{"compound": "SrAuSb", "space_group": "P-6m2", "method": "BEEF-vdW", "ΔE_f [eV atom⁻¹]": -0.86}
{"compound": "orthorhombic AgLa₂PtZn₄", "space_group": "Amm2", "method": "HSE06", "ΔE_f [eV atom⁻¹]": -0.55}
{"compound": "orthorhombic Ba₂GaSi₃", "space_group": "Pmm2", "method": "HSE06", "near-Fermi-level density of states (DOS, window half-width ≈ 0.2 eV) [states/eV per atom]": 0.366}
{"compound": "Hf2CSb", "space_group": "P63/mmc", "method": "r²SCAN", "near-Fermi-level density of states (DOS, window half-width ≈ 0.2 eV) [states/eV per atom]": 0.442}
{"compound": "TiRuGa", "space_group": "P-62m", "method": "r²SCAN", "cell volume per atom [Å³/atom]": 14.7}
{"compound": "ZnScSe2", "space_group": "R-3m", "method": "HISS", "near-Fermi-level density of states (DOS, window half-width ≈ 0.2 eV) [states/eV per atom]": 0.377, "avg. Fermi velocity v_F [10⁵ m/s]": 4.341}
{"compound": "LuO", "space_group": "P63/mmc", "system": "on the lattice of ScO", "method": "r²SCAN", "mean nearest-neighbour distance [Å]": 2.229, "⟨d⟩ from the Lu site to its 6 NNs [Å]": 2.229}
{"compound": "orthorhombic K₂Li₂Se₄Ti", "space_group": "C222", "method": "r²SCAN", "cell volume per atom [Å³/atom]": 27.2}
{"compound": "trigonal SeTe₃TiV", "space_group": "P3m1", "method": "SOGGA", "remark": "doubtful: it includes the strain energy of another functional's geometry", "ΔE_f [eV atom⁻¹]": -0.50}
{"compound": "hexagonal Cl₃CoTl", "space_group": "P6₃/mmc", "method": "r²SCAN", "magnetic moment per atom [μ_B/atom]": 0.60}
{"compound": "HfTiPt2W2", "space_group": "Imm2", "method": "PET-OMat-S (machine-learned potential)", "lowest optical phonon frequency at Γ (imaginary shown as negative) [cm⁻¹]": 15.11}
{"compound": "Al2Se5", "space_group": "I4/m", "method": "PBEsol", "single-crystal elastic constant C33 [GPa]": 100.3, "single-crystal elastic constant C44 [GPa]": 20.01, "Poisson's ratio (Hill)": 0.159, "longitudinal acoustic velocity (polycrystalline average) [km s⁻¹]": 3.620, "shear sound speed (polycrystalline) [km s⁻¹]": 2.306, "Debye temperature from elastic constants [K]": 262.9}
{"compound": "Heusler Co₂MnSi", "space_group": "Fm3̄m", "system": "+4.5% biaxial strain in the (110) plane", "method": "r²SCAN", "remark": "without LO-TO splitting", "highest-frequency Γ mode without LO–TO splitting [cm⁻¹]": 347}
{"compound": "triclinic GeSi₂Sn₃", "space_group": "P1̄", "method": "PET-MAD-S 1.6 (machine-learned potential)", "cell volume per atom [Å³/atom]": 27.4}
{"compound": "monoclinic PtSSe", "space_group": "C2/m", "system": "-1.2% biaxial strain in the (100) plane", "method": "rev-vdW-DF2", "calculated band gap [eV]": 0.57}
{"compound": "orthorhombic Cd₃Mg₂Te₆Zn", "space_group": "C222", "method": "PBEsol", "hole effective mass (harmonic mean over directions) [mₑ]": 0.248, "VRH shear modulus G [GPa]": 14.25, "Young's modulus (Voigt–Reuss–Hill average) [GPa]": 38.28, "Poisson's ratio (Hill)": 0.343, "longitudinal acoustic velocity (polycrystalline average) [km s⁻¹]": 3.409}
{"compound": "Ir2ZnZr", "space_group": "I4/mmm", "method": "r²SCAN", "calculated band gap [eV]": 0.00}
{"compound": "tetragonal BaCa₃LaSr", "space_group": "I4/mmm", "method": "optB88-vdW", "ΔE_f [eV atom⁻¹]": 0.05}
{"compound": "tetragonal B₅N₄P", "space_group": "I4̄", "system": "+1.6% uniaxial strain along [001]", "method": "PBEsol", "lowest optical phonon frequency at Γ (imaginary shown as negative) [cm⁻¹]": 494.1, "isotropic average of the lattice thermal conductivity tensor at 300 K [W/(m K)]": 193.2, "lattice thermal conductivity perpendicular to the c axis at 300 K [W/(m K)]": 191.1, "κ_L along the c axis at 300 K [W/(m K)]": 197.5, "directionally averaged lattice thermal conductivity at 300 K without isotope scattering [W/(m K)]": 222.5}
{"compound": "cubic PdV", "space_group": "Pm3̄m", "method": "HSE06", "near-Fermi-level density of states (DOS, window half-width ≈ 0.2 eV) [states/eV per atom]": 0.730, "max. atomic spin moment m_s [Bohr magnetons]": 2.452}
{"compound": "tetragonal Cu₃Hf₂Rh", "space_group": "P4mm", "system": "at 4 GPa", "method": "PBEsol", "remark": "without LO-TO splitting", "highest-frequency Γ mode without LO–TO splitting [cm⁻¹]": 215}
{"compound": "rhombohedral S₂Ta", "space_group": "R3̄m", "system": "+2.25% shear strain between [11-20] and [1-100]", "method": "rVV10", "lowest optical phonon frequency at Γ (imaginary shown as negative) [cm⁻¹]": 203.0}
{"compound": "Sr3InO", "space_group": "Pm-3m", "system": "+2% biaxial strain in the (001) plane", "method": "revTPSS", "cell volume per atom [Å³/atom]": 28.5}
{"compound": "trigonal Cs₂F₆Pb", "space_group": "P3̄m1", "method": "HSE06", "calculated band gap [eV]": 5.89}